According to HSE06, orthorhombic CaGeSi in Imma, no. 74 has a formation enthalpy of -0.20 eV atom⁻¹.
According to B1WC, rhombohedral ordered Ga0.5Al0.5N in R-3m, no. 166 (+1.5% strain applied along the [0001] axis) has a calculated smallest valence-to-conduction band gap at the same k-point of 3.700 eV.
At the PBEsol level, hexagonal YPd2Al in P63/mmc, no. 194 (at p = 6 GPa) shows a minimum optical phonon frequency ω_min at the Γ point (imaginary modes negative) of 82.14 cm-1.
According to MVS, rhombohedral As2Ga2AlSb5 in R3m, no. 160 has a calculated band gap E_g of 0.00 eV.
At the CHGNet 0.3.0 (machine-learned potential) level, orthorhombic RePd2 in Cmcm, no. 63 (at the lattice parameters of ReNi2) shows a minimum optical phonon frequency ω_min at the Γ point (imaginary modes negative) of 130.1 cm-1.
At the r²SCAN level, Be4SeO7 in F-43m (remark: doubtful) shows a directionally averaged hole effective mass (harmonic mean) of 1.456 m_0.
According to PET-OMat-S (machine-learned potential), rhombohedral ordered Ga0.4Al0.2In0.4N in R3m, no. 160 has a c44 of 64.02 GPa, a Poisson's ratio (Hill) of 0.271, a Vickers hardness (empirical model) of 11.86 GPa, a longitudinal wave speed c_L in a polycrystal of 6.528 km/s, a transverse elastic wave velocity in the polycrystal of 3.662 km/s and a θ_D from elastic constants of 513.2 K.
According to r²SCAN, orthorhombic Li2CaMg3Au6 in Cmmm, no. 65 has a crystal density of 10.02 g/cc, an average nearest-neighbor distance ⟨d_NN⟩ of 2.775 Å, a length of lattice vector a of 4.621 Å, a lattice constant b of 13.90 Å, a unit cell dimension c of 6.756 Å and an average distance d_avg from Ca to the 14 nearest atoms of 3.127 Å.